DFT results

HSE06 run on α-alumina (R-3c), La substitutional on Al, charge +1, spin 1/2, about C1 symmetry, nucleus: Al with 6 O at 1.78 to 2.05 Å, 2.01 Å from the atom with the most spin (remark: the isotropic part lacks core polarization) finished: isotropic component of the aluminum-27 hyperfine interaction = -12.3 MHz, ²⁷Al anisotropic hyperfine constant b (A∥ = a + 2b) = 0.62 MHz
HSE06 run on wurtzite AlN (P63mc), O on N's site next to a vacancy of Al, charge +1, spin 3/2, about Cs symmetry, nucleus: Al with 4 N at 1.87 to 1.89 Å, 1.89 Å from the atom with the most spin (remark: a state with opposed spins is lower; the ground state is unsure; the isotropic part lacks core polarization) finished: isotropic component of the aluminum-27 hyperfine interaction = -9.69 MHz, ²⁷Al anisotropic hyperfine constant b (A∥ = a + 2b) = 0.36 MHz